First-principles data

an isolated pair of neutral Na and Cs atoms (lowest electronic state found, relative to the separate atoms) was studied in scalar-relativistic MP2 (remark: not checked against measurements), where its interaction energy (0.6 Å apart) equals 685.7 eV, its interaction energy (0.7 Å apart) equals 425.4 eV, its interaction energy (0.8 Å apart) equals 263.9 eV, its interaction energy (0.9 Å apart) equals 166.9 eV, its interaction energy (1 Å apart) equals 109.5 eV and its interaction energy (1.1 Å apart) equals 74.86 eV.
a single gas-phase pair of neutral Se and Kr atoms (zero of energy at infinitely separated atoms, lowest electronic state obtained) was studied in scalar-relativistic MP2 (remark: not checked against measurements), where its interaction energy (3.25 Å apart) equals 0.051 eV and its interaction energy (3.5 Å apart) equals 0.002 eV.
Within scalar-relativistic CCSD(T), a single gas-phase pair of neutral Ag and Tl atoms (zero of energy at infinitely separated atoms, lowest electronic state obtained) (remark: not checked against measurements; lacks spin-orbit coupling, which matters here) is found to have an interaction energy (1.2 Å apart) of 137.8 eV, an interaction energy (1.3 Å apart) of 90.79 eV, an interaction energy (1.4 Å apart) of 59.34 eV, an interaction energy (1.5 Å apart) of 38.33 eV, an interaction energy (1.6 Å apart) of 24.43 eV and an interaction energy (1.8 Å apart) of 9.098 eV.
Within scalar-relativistic LDA, a single gas-phase pair of neutral As and Xe atoms (zero of energy at infinitely separated atoms, lowest electronic state obtained) (remark: not checked against measurements) is found to have an interaction energy (2.2 Å apart) of 1.957 eV, an interaction energy (2.4 Å apart) of 1.013 eV, an interaction energy (2.6 Å apart) of 0.734 eV, an interaction energy (2.8 Å apart) of 0.416 eV, an interaction energy (3 Å apart) of 0.135 eV and an interaction energy (3.25 Å apart) of -0.020 eV.
a single gas-phase pair of neutral Ni and Mo atoms (zero of energy at infinitely separated atoms, lowest electronic state obtained) was studied in scalar-relativistic ωB97M-V (remark: not checked against measurements), where its interaction energy (2 Å apart) equals -0.263 eV and its interaction energy (2.2 Å apart) equals -1.091 eV.
a single gas-phase pair of neutral H and Cu atoms (zero of energy at infinitely separated atoms, lowest electronic state obtained) was studied in scalar-relativistic r²SCAN (remark: not checked against measurements), where its interaction energy (0.6 Å apart) equals 30.01 eV, its interaction energy (0.7 Å apart) equals 15.94 eV, its interaction energy (0.8 Å apart) equals 7.936 eV, its interaction energy (0.9 Å apart) equals 3.178 eV, its interaction energy (1 Å apart) equals 0.326 eV and its interaction energy (1.1 Å apart) equals -1.355 eV.
a single gas-phase pair of neutral Ne and Cs atoms (zero of energy at infinitely separated atoms, lowest electronic state obtained) was studied in scalar-relativistic CCSD(T) (remark: not checked against measurements), where its interaction energy (2 Å apart) equals 2.888 eV, its interaction energy (2.2 Å apart) equals 1.413 eV, its interaction energy (2.4 Å apart) equals 0.690 eV, its interaction energy (2.6 Å apart) equals 0.345 eV, its interaction energy (2.8 Å apart) equals 0.183 eV and its interaction energy (3 Å apart) equals 0.107 eV.
Within scalar-relativistic CCSD(T), a single gas-phase pair of neutral B and Na atoms (zero of energy at infinitely separated atoms, lowest electronic state obtained) (remark: not checked against measurements) is found to have an interaction energy (2 Å apart) of -0.082 eV and an interaction energy (2.2 Å apart) of -0.565 eV.
Within scalar-relativistic ωB97M-V, an isolated pair of neutral As and Tl atoms (lowest electronic state found, relative to the separate atoms) (remark: not checked against measurements; lacks spin-orbit coupling, which matters here) is found to have an interaction energy (1.1 Å apart) of 139.6 eV, an interaction energy (1.2 Å apart) of 88.21 eV, an interaction energy (1.3 Å apart) of 56.27 eV, an interaction energy (1.4 Å apart) of 36.00 eV, an interaction energy (1.5 Å apart) of 22.93 eV and an interaction energy (1.6 Å apart) of 14.41 eV.
Within scalar-relativistic Hartree-Fock, a single gas-phase pair of neutral Na and Pb atoms (zero of energy at infinitely separated atoms, lowest electronic state obtained) (remark: not checked against measurements; lacks spin-orbit coupling, which matters here) is found to have an interaction energy (1.5 Å apart) of 16.45 eV, an interaction energy (1.6 Å apart) of 11.55 eV, an interaction energy (1.8 Å apart) of 5.727 eV, an interaction energy (2 Å apart) of 2.645 eV, an interaction energy (2.2 Å apart) of 0.945 eV and an interaction energy (2.4 Å apart) of 0.021 eV.
a single gas-phase pair of neutral C and Au atoms (zero of energy at infinitely separated atoms, lowest electronic state obtained) was studied in scalar-relativistic CCSD(T) (remark: not checked against measurements), where its interaction energy (0.2 Å apart) equals 7468.2 eV, its interaction energy (0.25 Å apart) equals 4609.8 eV, its interaction energy (0.3 Å apart) equals 3022.1 eV, its interaction energy (0.35 Å apart) equals 2039.7 eV, its interaction energy (0.4 Å apart) equals 1418.5 eV and its interaction energy (0.45 Å apart) equals 1017.4 eV.
a single gas-phase pair of neutral Li and Ne atoms (zero of energy at infinitely separated atoms, lowest electronic state obtained) was studied in scalar-relativistic PBE0 (remark: not checked against measurements), where its interaction energy (0.05 Å apart) equals 6307.9 eV, its interaction energy (0.07 Å apart) equals 4059.6 eV, its interaction energy (0.1 Å apart) equals 2457.7 eV, its interaction energy (0.125 Å apart) equals 1746.0 eV, its interaction energy (0.15 Å apart) equals 1290.7 eV and its interaction energy (0.2 Å apart) equals 761.1 eV.